Calculated properties

DFT-r2SCAN gives a (212̄)-oriented monoclinic LaSeS surface in P2₁/c a work function Φ of 3.94 eV.
DFT-r2SCAN predicts that LiInGaAsS2 in Imm2 has a bulk modulus B0 of 49 GPa.
r2SCANh gives tetragonal CaSnSe₂ in I4₁/amd a cell volume per atom of 26.9 Å3/atom.
Boltzmann transport at a constant relaxation time (r2SCAN's bands fitted to HSE06's, with spin-orbit coupling) predicts that tetragonal Sr₄PtAs₂ in I4̄2d (temperature: 600, bands: hse06, doping: 19) has a S (ne = 10¹⁹ cm⁻³, T = 600 K, constant τ) of -497 μV/K, a conductivity effective mass m*c for 10¹⁹ cm⁻³ n-type doping at 600 K of 0.94 m_0, a Nv*K* for 10¹⁹ electrons/cm³ at T = 600 K of 4.1, an n-type PF_max (600 K, τ = 10 fs) of 35.7 μW/(cm K²), a peak thermoelectric power factor (PF) for electrons along the most favorable axis at 600 K with a constant relaxation time of 10 fs of 81.3 μW/(cm K²) and a best-to-worst-axis S²σ ratio at 600 K, at the electron concentration that maximises the best-axis S²σ of 6.3.